First-principles data

amorphous Si₀.₇Sc₀.₃O₁.₈₅/4H-SiC gate stack by r²SCAN (remark: a learned potential made the glass) => density ρ of the insulating film 2.528 g/cm³, ε∞ of the gate dielectric 2.528
amorphous Zr₀.₆Lu₀.₄O₁.₅₄N₀.₁₇/4H-SiC gate stack by r²SCAN (remark: a learned potential made the glass) => density ρ of the insulating film 6.797 g/cm³, ε∞ of the gate dielectric 4.383
amorphous P₂Sn₂O₉/4H-SiC gate stack by r²SCAN (remark: a learned potential made the glass) => density ρ of the insulating film 3.576 g/cm³, ε∞ of the gate dielectric 2.573
amorphous Hf₀.₉Sc₀.₁O₁.₉₅/AlGaAs₂ gate stack by r²SCAN (remark: a learned potential made the glass; this method failed its lab check) => density ρ of the insulating film 8.464 g/cm³, ε∞ of the gate dielectric 4.087
amorphous Ge₀.₉La₀.₁O₁.₄₂N₀.₃₅/GaN gate stack by r²SCAN (remark: a learned potential made the glass) => density ρ of the insulating film 4.255 g/cm³, ε∞ of the gate dielectric 3.203
amorphous Zr₀.₉Hf₀.₁O₂/ML MoTe₂ gate stack by r²SCAN (remark: a learned potential made the glass; this method failed its lab check) => density ρ of the insulating film 5.627 g/cm³, ε∞ of the gate dielectric 4.476
amorphous Mg0.8Ta0.2O1.3 on Si by r²SCAN (remark: a learned potential made the glass; this method failed its lab check) => density ρ of the insulating film 4.536 g/cm³, ε∞ of the gate dielectric 3.135
amorphous BScO₃/4H-SiC gate stack by r²SCAN (remark: a learned potential made the glass) => density ρ of the insulating film 2.600 g/cm³, ε∞ of the gate dielectric 2.929
amorphous Hf₀.₉Ba₀.₁O₁.₉/Si gate stack by r²SCAN (remark: a learned potential made the glass; this method failed its lab check) => density ρ of the insulating film 8.517 g/cm³, ε∞ of the gate dielectric 3.984
amorphous Dy₀.₆Hf₀.₄O₁.₇/SiGe₃ gate stack by r²SCAN (remark: a learned potential made the glass; this method failed its lab check) => density ρ of the insulating film 8.341 g/cm³, ε∞ of the gate dielectric 3.809
amorphous Zn₀.₉Si₀.₁O₁.₁/GaN gate stack by r²SCAN (remark: a learned potential made the glass) => density ρ of the insulating film 4.844 g/cm³, ε∞ of the gate dielectric 3.668
amorphous HfTiO₄/GaN gate stack by r²SCAN (remark: a learned potential made the glass) => density ρ of the insulating film 6.182 g/cm³, ε∞ of the gate dielectric 4.397
amorphous Y₂O₃/InGaP₂ gate stack by r²SCAN (remark: a learned potential made the glass; this method failed its lab check) => density ρ of the insulating film 4.997 g/cm³, ε∞ of the gate dielectric 3.810
amorphous Ta₀.₉Sc₀.₁O₂.₄/ML WS₂ gate stack by r²SCAN (remark: a learned potential made the glass; this method failed its lab check) => density ρ of the insulating film 6.589 g/cm³, ε∞ of the gate dielectric 3.896
amorphous SiO₁.₂₂N₀.₅₂/GaN gate stack by r²SCAN (remark: a learned potential made the glass) => density ρ of the insulating film 2.412 g/cm³, ε∞ of the gate dielectric 2.592
amorphous Sm₀.₇Mg₀.₃O₁.₃₅/GaN gate stack by r²SCAN (remark: a learned potential made the glass) => density ρ of the insulating film 6.205 g/cm³, ε∞ of the gate dielectric 3.745
amorphous Si0.7Nb0.3O2.15 on monolayer MoS2 by r²SCAN (remark: a learned potential made the glass; this method failed its lab check) => density ρ of the insulating film 2.490 g/cm³, ε∞ of the gate dielectric 2.463
amorphous Ti₀.₆Ta₀.₄O₂.₂/GaN gate stack by r²SCAN (remark: a learned potential made the glass) => density ρ of the insulating film 5.056 g/cm³, ε∞ of the gate dielectric 4.392
amorphous InLaO3 on GaN by r²SCAN (remark: a learned potential made the glass) => density ρ of the insulating film 6.370 g/cm³, ε∞ of the gate dielectric 4.202
amorphous Mg1O0.86N0.1 on GaN by r²SCAN (remark: a learned potential made the glass) => density ρ of the insulating film 2.930 g/cm³, ε∞ of the gate dielectric 3.139
amorphous Sm₀.₇Nb₀.₃O₁.₈/4H-SiC gate stack by r²SCAN (remark: a learned potential made the glass) => density ρ of the insulating film 6.501 g/cm³, ε∞ of the gate dielectric 4.166
amorphous Hf₀.₆B₀.₄O₁.₈/4H-SiC gate stack by r²SCAN (remark: a learned potential made the glass) => density ρ of the insulating film 6.432 g/cm³, ε∞ of the gate dielectric 3.334
amorphous Hf₀.₈P₀.₂O₂.₁/GaN gate stack by r²SCAN (remark: a learned potential made the glass) => density ρ of the insulating film 6.860 g/cm³, ε∞ of the gate dielectric 3.369